Computed values

Q: What does RPBE//rev-vdW-DF2 give for the reaction TiCpCl3* + H* → TiCl3* + CpH* on Si-terminated TiSi(210) (axes b < c < a) (remark: the saddle is only one stage's, and another may be higher; a lower path, on which other bonds change too, may exist; a much lower path may exist; DFT didn't follow the whole path)?
A: The activation barrier from the separately adsorbed reactants is 1.54 eV.

Task: estimate the HSE06-D3//r2SCAN+rVV10 result for W(CO)6 on clean anatase TiO2(101) (coverage 0.86 per nm², intact) (remark: not checked against measurements).
Answer: adsorption energy (negative if bound) -0.99 eV

Task: estimate the TASK result for near-interfacial V_O defect with one N atom added, a-HfO2 on a-InGa3Zn2O8 (0.1 Å into the amorphous HfO2 from interface 2) (remark: one site in one model; includes a wider rearrangement of the stack; its depth differs with its charge; the same calculation in HSE06 missed its lab check).
Answer: transition level above valence band of amorphous InGa3Zn2O8 (+4/+1) 1.17 eV

Task: estimate the ωB97M-V//r2SCAN+rVV10 result for the reaction O-H* + Ru(EtCp)2 → O-Ru(EtCp)* + EtCpH (Ru(EtCp)2 = bis(ethylcyclopentadienyl)ruthenium) at a full inhibitor layer of HCOOH (bound by HCOOH + OH* → CHO2* + H2O; 4.1 per nm²), less one molecule per cell, on amorphous SiO2 with 4.1 OH per nm² (1.45 nm² cell) (remark: not checked against measurements; from a constrained structure, not a true saddle; one patch of a glass that a learned potential made; the slab has a lower form).
Answer: transition-state energy (relative to the separated reactants) 2.23 eV and activation barrier (from the adsorbed state) 3.19 eV

Q: What does vdW-DF2 give for MeSH adsorbed on Ru(0001), with a full layer of H in fcc hollows (coverage 0.99 per nm², intact) (remark: not checked against measurements)?
A: The adsorption energy (negative if bound) is -0.29 eV.

Q: What does DFT-PBEsol give for rutile TiO2 with 2 Nd_Ti and 1 V_O per 16-f.u. cell (lowest arrangement found, stress-free, space group P1, the ideal rutile cell's axes a ≤ b) (remark: not checked against measurements; the rutile cell is partly reconstructed; the rutile cell can't hold a distortion that may lower it; the cell is polar, so this may be a frozen ferroelectric's response; undoped rutile TiO2 comes out much too soft; includes local shifts around the defects)?
A: The ionic polarization from formal charges is 12.5 μC/cm².

Q: What does DFT-HSE06 give for a Si atom (bonded to 1 H at 1.53 Å and 4 O at 1.70 to 1.74 Å; bonded to the added H; 0.6 Å into the amorphous SiO2 from the interface) at interstitial H (charge -1; 0.8 Å into the amorphous SiO2 from the interface) in a stack of m-phase HfO2(001) on an amorphous SiO2 layer (remark: one small model of the interface)?
A: The intrinsic-atomic-orbital (IAO) charge of Si (ground state) is 1.53 e.

Task: estimate the LAK on r2SCAN geometries result for an In atom (bonded to 5 O at 2.05 to 2.21 Å) in amorphous In-Ga-Zn oxide (In:Ga:Zn = 1:2:1) (defect-free, quenched sample 4) (remark: such values missed their lab check, which had only other elements; a learned potential made the glass).
Answer: quadrupole coupling C_Q of ¹¹⁵In 327 MHz

Task: estimate the DFT-r2SCAN result for alumina (R-3c, rhombohedral) (corundum-type structure, in compression along [10-10], other stresses relaxed).
Answer: transverse strain (perpendicular to the load and to [-12-10], at 12% compressive strain) 2.9 %, transverse strain (perpendicular to the load and to [-12-10], at 14% compressive strain) 3.5 %, transverse strain (perpendicular to the load and to [-12-10], at 16% compressive strain) 4.1 % and transverse strain (perpendicular to the load and to [-12-10], at 18% compressive strain) 4.9 %

Q: What does scalar-relativistic PBE0 give for an isolated pair of neutral He and Os atoms (lowest electronic state found, head-on collision, by centre-of-mass energy) (remark: not checked against measurements; lacks spin-orbit coupling, which matters here)?
A: The distance of closest approach (at 1 eV) is 1.809 Å, the distance of closest approach (at 3 eV) is 1.355 Å, the distance of closest approach (at 10 eV) is 1.108 Å, the distance of closest approach (at 30 eV) is 0.895 Å and the distance of closest approach (at 100 eV) is 0.663 Å.

Task: estimate the B2GP-PLYP-D3(BJ)//ωB97X-D3(BJ) result for the gas-phase dissociation B(CH2tBu)Cl2 → B(CH2tBu)Cl + Cl (remark: not checked against measurements).
Answer: bond dissociation energy at 0 K 5.07 eV

Q: What does DFT (LDA) give for Ni-doped m-HfO2 (P21/c), 3.12 cat% Ni, with 1.56% compensating O vacancies (stress-free, one quasi-random Hf31NiO63 cell) (remark: not checked against measurements)?
A: The energy relative to the polar Pca21 phase is -42.0 meV per formula unit.

Task: estimate the transition-state theory on optB88-vdW//r2SCAN+rVV10 (no better than guessing on published processes) result for the initial uptake of MoCl5 after the inhibitor (dimethylamino)trimethylsilane (100 Pa; a full layer wherever it stays) on uncovered Mo(110) compared with OH/NH-terminated β-Si3N4(0001) (6.0 and 6.0 per nm² respectively) (precursor at 10 Pa) (remark: r2SCAN+rVV10 missed its lab check on sticking probabilities; first steps on ideal surfaces, not a film's selectivity; the slab has a lower form; this approach missed its lab check on selectivity; uptake on Mo(110) may be too high; uptake on hydroxylated Si3N4 is rough).
Answer: log10 of the uptake rate on Mo(110) over that on hydroxylated Si3N4 (250 °C) 17.7, log10 of the uptake rate on Mo(110) over that on hydroxylated Si3N4 (400 °C) 14.8 and log10 of the uptake rate on Mo(110) over that on hydroxylated Si3N4 (550 °C) 12.9

Task: estimate the LAK on r2SCAN geometries result for an In atom (bonded to 6 O; 3.75 Å from the defect) at an O vacancy (charge 0; the missing O was bonded to 4 In; nearest metals In at 1.8 Å, In at 2.2 Å, In at 2.9 Å, In at 3.0 Å and In at 3.1 Å) in am-In2O3 (remark: such values missed their lab check, which had only other elements; a learned potential made the glass; it may ionize in a larger cell; includes a lasting rearrangement of the glass).
Answer: quadrupole coupling C_Q of ¹¹⁵In -158 MHz

Q: What does ωB97M-V without VV10//ωB97X-D3(BJ) give for gaseous AlClBr (name: bromochloroaluminium) (remark: not checked against measurements)?
A: The mean static electronic polarizability is 10.2 Å³.

Task: estimate the HISS result for substitutional F at the O site in low-density amorphous InGaZnO4 (ρ = 5.53 g/cm³) (at an O site originally bonded to Ga at 1.83 Å, Zn at 1.98 Å, In at 2.16 Å, Zn at 2.49 Å, Fermi level at the conduction band minimum, against ½F2 and ½O2) (remark: a learned potential made the glass; not checked against measurements; one site in one model).
Answer: formation energy (charge +1) -0.22 eV

Q: What does DD-RSH-CAM give for Fe on Cu's site in Cu2O (Pn-3m) (remark: this charge state isn't settled)?
A: The distance from the Fe atom to its nearest neighbour, O (charge +3) is 1.87 Å, the displacement of the Fe atom from the lattice site (charge +3) is 0.05 Å, the distance from the Fe atom to its nearest neighbour, O (charge +1) is 1.87 Å, the displacement of the Fe atom from the lattice site (charge +1) is 0.00 Å, the distance from the Fe atom to its nearest neighbour, O (charge 0) is 1.88 Å and the displacement of the Fe atom from the lattice site (charge 0) is 0.00 Å.

Q: What does DFT-r2SCAN give for an O atom (bonded to 2 In and 2 Zn; 2.99 Å from the defect) at interstitial H (charge -1; as a hydroxyl; nearest metals In at 2.6 Å, Zn at 2.7 Å, In at 2.7 Å, In at 2.7 Å and Zn at 2.8 Å) in non-crystalline In-Zn oxide of metal composition In:Zn = 2:1 (remark: such values missed their lab check; a learned potential made the glass; it may ionize in a larger cell; metals trap two of the electrons, and in HSE06 such forms are almost never as stable as charge +1)?
A: The quadrupole coupling C_Q of ¹⁷O is -1.99 MHz and the field-gradient asymmetry η is 0.61.

Q: What does DFT-r2SCAN give for a-In-Ga-Zn-O (In:Ga:Zn = 2:3:1) containing an O_i defect (charge 0, as a peroxide ion, with O bonded to Ga at 1.91 Å, In at 2.13 Å, and O bonded to Zn at 2.05 Å, In at 2.25 Å, In at 2.62 Å) (remark: a learned potential made the glass)?
A: The O-O bond length is 1.532 Å, the highest harmonic wavenumber of the defect's atoms, with the host held is 812 cm-1 and the mean Bader charge of that O is -0.72 e.

Task: estimate the harmonic transition-state theory on rev-vdW-DF2 result for the dissociation step *CH3OH → *CH3 + *OH on the (110) facet of CoAl terminated by both Al and Co (remark: this method missed its lab check on barriers; the program warned about an electronic state).
Answer: log10 of the forward rate constant in s⁻¹ (200 °C) 1.4, log10 of the forward rate constant in s⁻¹ (300 °C) 3.5, log10 of the forward rate constant in s⁻¹ (400 °C) 4.9, log10 of the backward rate constant in s⁻¹ (300 °C, per site at unit coverages) -7.3 and log10 of the reaction probability per collision from the gas (300 °C) -7.3

Q: What does ωB97X-D3(BJ) give for gaseous ZrCl(NH2) (name: amidochlorozirconium) (remark: a ground state's spin is unsure)?
A: The Zr-Cl distance is 2.371 Å, the Zr-N distance is 2.025 Å and the Cl-Zr-N angle is 133 degrees.

Task: estimate the PBE0-D3(BJ)/SMD//B3LYP-D4 with no outer waters and a literature proton hydration energy result for the reaction [Ta(C2O4)(OH)3(H2O)](aq) ⇌ [Ta(C2O4)(OH)4]⁻(aq) + H⁺(aq) (ligand, in any protonation state: oxalate) (remark: the same calculation in ωB97M-V/SMD missed its lab check; the method's mean absolute error on like measurements is 4.1 log units).
Answer: pKa at 25 °C 2.1

Task: estimate the r2SCAN+rVV10 result for the band of the skeletal bend at C bonded to C and three F (mixed with the skeletal bend at C bonded to C and two O; the 3rd highest in wavenumber of 4 such; 3 modes per cell) at the reacting site after the step OH* + CF3COOH → O2CCF3* + H2O on hydroxylated m-HfO2(-111) surface (OH coverage: 2.3 nm⁻² terminal, 2.3 nm⁻² bridging) (1.3 nm² cell) (remark: such values missed their lab check in r2SCAN+rVV10; the product may have lower forms).
Answer: harmonic wavenumber of the band's lowest mode 476 cm-1, harmonic wavenumber of the band's highest mode 516 cm-1 and harmonic wavenumber (as seen by a field normal to the surface) 485 cm-1

Q: What does PBEsol on r2SCAN+rVV10 geometries give for an anatase cell of 8 TiO2 units in which bismuth replaces 2 of the titanium atoms and 1 oxygen atom is missing (lowest arrangement found, stress-free, space group P-1, the ideal anatase cell's axes a ≤ b) (remark: this method missed its lab check; the anatase cell is probably only metastable)?
A: The optical permittivity along a is 5.74, the optical permittivity along b is 6.22 and the optical permittivity along c is 5.98.

Task: estimate the rev-vdW-DF2 result for sulfur incorporated at one lattice site of the silicon plane that terminates the (112) surface of tetragonal WSi2 (S relaxes off the site) (remark: this method missed its lab check on pure metals).
Answer: substitution energy (S taken from gaseous H2S minus H2, Si returned to solid Si) -0.63 eV and segregation energy (from the like site 4.4 Å deep, negative if this site is favored) -1.50 eV

Q: What does rev-vdW-DF2//r2SCAN+rVV10 give for the reaction [C5H14NSi]* + MoO2Cl2 → Cl* + [C5H14NSi]MoO2Cl* at a full inhibitor layer of (dimethylamino)trimethylsilane (bound by SiMe3(NMe2) → SiC5H14N* + ½ H2; 2.0 per nm²) on clean (0001) facet of Co (1.47 nm² cell) (remark: not checked against measurements; other bonds change too)?
A: The reaction energy (from the separated reactants to the adsorbed products) is -2.94 eV.

Task: estimate the binary-encounter-Bethe (BEB) theory on Hartree-Fock orbitals with an ωB97M-V threshold result for gaseous BCl2(StBu) (name: (tert-butanethiolato)dichloroborane) (remark: not checked against measurements).
Answer: total electron-impact ionization cross section at 70 eV 21.1 Å², total electron-impact ionization cross section at 100 eV 20.4 Å², total electron-impact ionization cross section at 200 eV 16.0 Å², total electron-impact ionization cross section at 500 eV 9.23 Å² and total electron-impact ionization cross section at 1000 eV 5.56 Å²

Task: estimate the RPBE on r2SCAN geometries result for slip along [0001] on the (11-20) plane of zirconium diboride (P6/mmm, hexagonal) (between atomic planes 1.58 Å apart) (remark: not checked against measurements).
Answer: unstable stacking fault energy (also relaxed sideways) 3133 mJ/m²

Task: estimate the DFT-HSE06 result for a Zn_Si-Ge_Si pair in diamond cubic silicon (charge -1, spin 1/2, about Cs symmetry, nucleus: Si with 4 Si at 2.35 to 2.36 Å, 5.95 Å from the atom with the most spin, mean of 2 alike) (remark: sensitive to the k-mesh; the isotropic part lacks core polarization).
Answer: principal ²⁹Si hyperfine value (smallest in size) -8.86 MHz, principal ²⁹Si hyperfine value (middle in size) -9.30 MHz and principal ²⁹Si hyperfine value (largest in size) -21.0 MHz

Task: estimate the r2SCAN+rVV10//rev-vdW-DF2 result for NO-covered Si-terminated NbSi2(10-12) (1.53 nm² cell) (remark: not checked against measurements; the surface itself rearranges; at best metastable in rev-vdW-DF2; may be too high, as it was run without spin).
Answer: mean adsorption energy per adsorbate (negative if bound) (0.7 per nm²) -2.76 eV, mean adsorption energy per adsorbate (negative if bound) (2.6 per nm²) -2.61 eV, mean adsorption energy per adsorbate (negative if bound) (7.2 per nm²) -2.43 eV, mean adsorption energy per adsorbate (negative if bound) (7.8 per nm²) -2.32 eV and mean adsorption energy per adsorbate (negative if bound) (9.8 per nm²) -2.16 eV

Task: estimate the r2SCAN+rVV10 result for a C atom (in C5H5; bonded to H and 2 C, and to Cu of the surface; one of 4 alike) of reacted MgCp2 (split into C5H5Mg (on Cu) and C5H5 (on Cu)) on uncovered (111) face of copper (coverage 1.14 per nm²) (remark: other products may be lower).
Answer: bond length C-H 1.08 Å, shortest bond length C-C 1.42 Å, longest bond length C-C 1.44 Å, bond length C-Cu (to the surface) 2.18 Å and height above the adsorbate-free surface's top heavy atom 2.2 Å

Task: estimate the RPBE//rev-vdW-DF2 result for Pt(CH3C(O)CHC(CH2)O)(acac) adsorbed on Si-terminated PtSi(011) (axes b < a < c) (acac: acetylacetonate) (remark: the same calculation in rev-vdW-DF2 missed its lab check).
Answer: formation energy (against Pt(s), CH4(g), H2O(g) and H2(g)) 11.52 eV